Formula	Space group	Functional	Remark	Longitudinal speed of sound in a polycrystal [km/s]	Transverse speed of sound in a polycrystal [km/s]	Elastic Debye temperature [K]
half-Heusler HfPtPb	-	PET-MAD-S 1.6 (machine-learned potential)	-	3.582	1.737	206.8
V6CrGa	#200	MACE-MPA-0 (machine-learned potential)	-	5.297	2.794	394.2
ScRhCuAl	F-43m	SevenNet-0 (machine-learned potential)	-	4.948	1.522	208.7
Ir2Pd2CoNi3Si4	#42	DFT-PBEsol	-	5.616	2.637	383.6
RuFeIr3	#12	DFT-PBEsol	-	5.402	3.007	420.5
RbCo3O6	#12	DFT-r2SCAN	-	4.989	2.480	348.2
Co3Si	#139	DFT-r2SCAN	-	6.759	3.605	545.2
Pd6BC	#149	DFT-PBEsol	-	5.179	2.347	336.2
ordered Sn1.75Si0.25GeC	#8	PET-MAD-S 1.6 (machine-learned potential)	-	4.889	2.734	329.7
MnFe2Co8Ni	Cmm2	DFT-PBEsol	doubtful	6.239	3.473	526.3
ordered In0.25Al0.75As0.25Sb0.75	#8	DFT-PBEsol	-	4.457	2.476	268.3
ordered Ba0.75Sr0.25Se0.75Te0.25	#71	DFT-PBEsol	-	3.700	2.116	212.5
HfSc2Pt2Ag3	#38	DFT-HSE06	-	4.038	2.146	267.0
TiTaWAl	#216	EAM (force field)	-	4.575	2.115	272.0
ordered Ta1.5Nb0.5CoSi2	#5	DFT-PBEsol	doubtful: it relaxed to a cell whose proportions differ from the given one's by over 8%	6.353	3.671	506.3
Mn6Rh5Pd	Cmmm	DFT-PBEsol	-	5.682	3.024	422.0